DFT results

crystal; symmetry; functional; mean electron effective mass [electron masses]
GaAlN2; P3m1; r2SCAN; 0.25
Mg3ZnO4; Pm-3m; r2SCAN; 0.31